rearranged form of amorphous Al2O3 with F, recoil ejection of O from the surface, kick along the outward normal to the O atom, which has 3 O-Al bonds to the surface and lies 1.41 Å below the highest atom, 1.11 nm² cell at 0 K | r2SCAN (remark: a learned potential made the glass; on a coarse k-mesh that may miss the band edges) | computed band gap E$_{g}$ of the slab prior to recoil 4.74 eV
rearranged form of bare monoclinic HfO2(001), then modified (added HCl: 0.9 per nm²), recoil ejection of Hf from the surface, Hf pushed directly away from the surface along its normal, 5 Hf-O and 1 Hf-Cl bonds holding it, 1.97 Å beneath the uppermost atom, 1.06 nm² cell at 0 K | r2SCAN (remark: on a coarse k-mesh that may miss the band edges) | computed band gap E$_{g}$ of the slab prior to recoil 4.29 eV
Si0.5Ge0.5(100), with OH on each dimer's Si and H on its Ge, on alternate sides of the row, recoil ejection of H from the surface, kick along the outward normal to the H atom, which has 1 H-Ge bond to the surface and lies 0.64 Å below the highest atom, 1.22 nm² cell at 0 K | r2SCAN (remark: on a coarse k-mesh that may miss the band edges) | computed band gap E$_{g}$ of the slab prior to recoil 1.52 eV
HF-dosed α-cristobalite SiO$_{2}$(101) (3.7 nm⁻² HF on a surface with 4.9 nm⁻² F), recoil ejection of SiF2(OH) from the surface, SiF$_{2}$(OH) recoiling as a unit along the outward normal, bound to the surface by 1 Si–O bond, its Si initially 1.03 Å below the uppermost atom, 1.63 nm² supercell at 0 K | r2SCAN (remark: on a coarse k-mesh that may miss the band edges) | computed band gap E$_{g}$ of the slab prior to recoil 6.81 eV
bare wz-ZnO(10$\bar{1}$0), recoil ejection of Zn from the surface, Zn recoil at polar 50° from the outward normal, random open azimuth, Zn 0.34 Å below the topmost atom with 3 bonds to surface O atoms, 1.34 nm² slab cell, 0 K | r2SCAN (remark: on a coarse k-mesh that may miss the band edges) | computed band gap E$_{g}$ of the slab prior to recoil 1.25 eV
bare bixbyite Y2O3(111), recoil ejection of O from the surface, O knocked outward at 0° to the surface normal, starting 1.36 Å below the highest atom, 4 O-Y bonds to the substrate, 1.94 nm² supercell at 0 K | r2SCAN (remark: on a coarse k-mesh that may miss the band edges) | computed band gap E$_{g}$ of the slab prior to recoil 3.63 eV